Simulation summary

Q: What does r2SCAN with HSE06 band edges give for TiPt8 deposited on silicon (100) (remark: this method failed its lab check)?
A: The φ_Bn is 0.57 eV and the φ_Bp is 0.55 eV.

Task: estimate the HSE06 result for interstitial chlorine segregated at the MoSi2(110)/Si(111) interface (1.95×10¹⁴ cm⁻²) (remark: another sort of site lies lower; a nearly equal site gives another shift; a lone dopant may differ; an idealized interface; the same calculation in r2SCAN failed its lab check).
Answer: electron injection barrier at the contact 0.55 eV and φ_B,p 0.60 eV

Task: estimate the r2SCAN+rVV10 with HSE06 band edges result for the interface between rhodium (111) and wurtzite-structured aluminum nitride (10−10).
Answer: φ_Bn 3.45 eV

Task: estimate the r2SCAN with HSE06 band edges result for calcium deposited on aluminum nitride (10-10) (remark: this method failed its lab check).
Answer: φ_Bn 3.06 eV and φ_Bp 2.55 eV

Task: estimate the r2SCAN with HSE06 band edges result for Ca2In deposited on SiGe (110) (remark: this method failed its lab check).
Answer: φ_Bn 0.58 eV and φ_Bp 0.46 eV

Q: What does r2SCAN+rVV10 with HSE06 band edges give for P3_121 germanium dioxide (10-11) covered by Fm-3m lead (100) (remark: this method failed a lab check: a barrier's change between two metals on one substrate)?
A: The φ_Bn is 1.16 eV and the φ_Bp is 4.27 eV.

Task: estimate the r2SCAN+rVV10 with HSE06 band edges result for P4_2/mnm iron trigallide (001) covered by Pm-3m LaCd (100) (remark: this method failed a lab check: a barrier's change between two metals on one substrate).
Answer: φ_Bn 0.57 eV and φ_Bp 0.35 eV

Task: estimate the r2SCAN+rVV10 with HSE06 band edges result for F-43m boron phosphide (110) covered by P2_1/c Pt5Se4 (001) (remark: this method failed a lab check: a barrier's change between two metals on one substrate).
Answer: φ_Bn 1.15 eV and φ_Bp 0.80 eV

Q: What does r2SCAN with HSE06 band edges give for TiRh3 on O-terminated diamond(001) (remark: this method failed its lab check)?
A: The φ_Bn is 3.07 eV and the φ_Bp is 2.22 eV.

Q: What does r2SCAN with HSE06 band edges give for vanadium monoboride deposited on Cd2SeTe (001) (remark: this method failed its lab check)?
A: The φ_Bn is -0.10 eV and the φ_Bp is 1.19 eV.

Q: What does r²SCAN give for Zr in place of Ti at the interface of C54-TiSi2(311) on Si(111) (1.3×10¹⁴ per cm²) (remark: an idealized interface; this method failed its lab check)?
A: The electron injection barrier at the contact is 0.29 eV and the φ_B,p is 0.49 eV.

Q: What does r2SCAN+rVV10 with HSE06 band edges give for the interface between nickel (001) and BaO-terminated cubic perovskite-structured barium zirconate (001)?
A: The φ_Bn is 1.75 eV.

Task: estimate the r2SCAN with hybrid band edges result for a-Zn0.9Y0.1O1.05 on top of 4H-SiC (remark: a learned potential made the glass; this method failed a lab check: barrier for electrons).
Answer: conduction band offset (CBO, barrier for electrons) -1.735 eV

Task: estimate the r2SCAN+rVV10 with HSE06 band edges result for F-43m HoNiSb (110) covered by P6_3/mmc ruthenium (10-10) (remark: this method failed a lab check: a barrier's change between two metals on one substrate; 4f levels left out).
Answer: φ_Bn 0.25 eV and φ_Bp 0.17 eV

Task: estimate the r2SCAN+rVV10 with HSE06 band edges result for Aea2 Si2CN4 (100) covered by Cmcm SrSn (010) (remark: this method failed a lab check: a barrier's change between two metals on one substrate).
Answer: φ_Bn 0.83 eV and φ_Bp 4.94 eV

Q: What does r2SCAN+rVV10 with HSE06 band edges give for P-3m1 hafnium disulfide (0001) covered by Fm-3m cobalt disilicide (111) (remark: this method failed a lab check: a barrier's change between two metals on one substrate)?
A: The φ_Bn is 0.23 eV and the φ_Bp is 1.61 eV.

Q: What does r2SCAN with HSE06 band edges give for Ba on O-terminated diamond(001) (remark: this method failed its lab check)?
A: The φ_Bn is 3.43 eV and the φ_Bp is 1.86 eV.

Q: What does r2SCAN with hybrid band edges give for a-Ti0.7Ca0.3O1.7 on top of Si3Ge (remark: a learned potential made the glass; this method failed its lab check)?
A: The conduction band offset (CBO, barrier for electrons) is 1.00 eV and the valence band offset (VBO, barrier for holes) is 3.19 eV.

Q: What does r2SCAN with HSE06 band edges give for TiC on 6H-SiC(000-1) (remark: this method failed its lab check)?
A: The φ_Bn is 0.23 eV and the φ_Bp is 2.68 eV.

Task: estimate the r2SCAN+rVV10 with HSE06 band edges result for palladium disulfide monolayer supported on cobalt disilicide (111) (remark: the sheet didn't stay whole; this method failed a lab check: a barrier's change between two contacts, against spectra).
Answer: φ_Bn 0.781 eV and φ_Bp 1.456 eV

Task: estimate the r2SCAN with HSE06 band edges result for Pd2Ga deposited on InGaP2 (110) (remark: this method failed its lab check).
Answer: φ_Bn 0.86 eV and φ_Bp 0.88 eV

Q: What does r2SCAN with HSE06 band edges give for tungsten digermanide deposited on β-Ga2O3 (001) (remark: this method failed its lab check)?
A: The φ_Bn is 0.76 eV and the φ_Bp is 3.42 eV.

Task: estimate the r²SCAN result for substitutional Se on the As site at the Pd(001)/GaAs(001) interface (1.56×10¹⁴ cm⁻²) (remark: a lone dopant may differ; an idealized interface; this method failed its lab check on Si and Ge).
Answer: electron injection barrier at the contact 0.39 eV and φ_B,p 0.57 eV

Task: estimate the r2SCAN with hybrid band edges result for a-Ga0.5Si0.5O1.27N0.32 on top of 4H-SiC (remark: a learned potential made the glass; this method failed a lab check: barrier for electrons).
Answer: conduction band offset (CBO, barrier for electrons) 0.319 eV